First-principles data

Crystal  Case  Method  Remark  O-O distance in the transition state (breaking bond) [Å]  Magnitude of the transition state's imaginary frequency (rigid slab) [cm-1]  Net Bader charge on the adsorbate in the transition state [e]  Zero-point correction to the forward barrier [eV]
dissociation step *O2 → 2 *O on the (110) facet of CoSi2 terminated by both Co and Si  -  rev-vdW-DF2  it probably has a faster way to split  1.62  328  -1.75  -0.03
O2* → 2 O* on acac-precovered Rh(111) (1.9 acac/nm²)  1.57 nm² cell, acac: acetylacetonate  rev-vdW-DF2  -  1.67  399  -0.94  -0.03
reaction O2* → 2 O* on Sc/Si-terminated ScSi(010) (axes c < a < b)  -  rev-vdW-DF2  the program warned about an electronic state; it probably has a faster way to split  1.57  177  -1.46  -0.05
dissociation step O2(a) → 2 O(a) over Ru(0001) with a Cp ligand density of 1.3 nm⁻²  supercell area of 1.59 nm²  rev-vdW-DF2  -  1.57  310  -0.99  -0.03
dissociation step *O2 → 2 *O on the (111) facet of Al3Sc terminated by both Al and Sc  -  rev-vdW-DF2  it probably has a faster way to split  1.60  287  -1.73  -0.02
dissociation of adsorbed O2 into 2 adsorbed O atoms on Cu(111)  -  rev-vdW-DF2  -  1.74  422  -1.23  -0.03
dissociation of adsorbed O2 into 2 adsorbed O atoms on Pt(111)  -  rev-vdW-DF2  -  2.05  40  -1.01  -0.03